Formula  System  Functional  Remark  Result
Co(0001), with a full layer of H in fcc hollows  H2 adsorbed, 0.84 nm² cell  transition-state theory on optB88-vdW//r2SCAN+rVV10  not checked against measurements  log10 k_des (k_des in s⁻¹) for desorption of the intact molecule at 150 °C 11.6; log10 k_des (k_des in s⁻¹) for desorption of the intact molecule at 250 °C 11.5; log10 k_des (k_des in s⁻¹) for desorption of the intact molecule at 350 °C 11.5; log10 k_des (k_des in s⁻¹) for desorption of the intact molecule at 450 °C 11.4
SiOCH, modeled as methylated amorphous SiO₂ with 2.8 Si-CH₃ and 1.4 OH per nm²  (2,4-dimethylpentadienyl)(ethylcyclopentadienyl)ruthenium adsorbed on a full inhibitor layer of bis(dimethylamino)dimethylsilane (bound by SiMe2(NMe2)2 + H* → SiC4H12N* + C2H7N; 0.7 per nm²), surface cell area 1.45 nm²  transition-state theory on rev-vdW-DF2//r2SCAN+rVV10  not checked against measurements; one patch of a glass that a learned potential made; the slab may have a lower form; with estimated vibrations  log10 k_des (k_des in s⁻¹) for desorption of the intact molecule at 150 °C 12.4
Cu(111) (clean surface)  tetrakis(ethylmethylamido)hafnium adsorbed on a full inhibitor layer of butanethiol (bound by BuSH → C4H9S* + ½ H2; 6.1 per nm²), surface cell area 1.48 nm²  transition-state theory on optB88-vdW//r2SCAN+rVV10  not checked against measurements; with estimated vibrations  log10 k_des (k_des in s⁻¹) for desorption of the intact molecule at 150 °C 11.8
Ru(0001) (clean surface)  (cyclopentadienyl)tris(dimethylamido)hafnium adsorbed on a full inhibitor layer of trimethylamine (bound by NMe3 → C3H8N* + ½ H2; 3.2 per nm²), surface cell area 1.57 nm²  transition-state theory on rev-vdW-DF2//r2SCAN+rVV10  not checked against measurements; with estimated vibrations  log10 k_des (k_des in s⁻¹) for desorption of the intact molecule at 150 °C 12.0